Simulation summary

V5FeRu4 (P4/mmm)
functional: r2SCAN meta-GGA
D(E<sub>F</sub>): 1.08 per eV per atom

Sn<sub>5</sub>BiSb<sub>4</sub> (I4/mmm)
functional: r2SCAN+rVV10
D(E<sub>F</sub>): 0.38 per eV per atom